At the HSE06 level, the (010) surface plane of monoclinic GaAl2PSb2 (Cm) (10.5 Å slab) shows a theoretical VBM–CBM gap of 1.2 eV.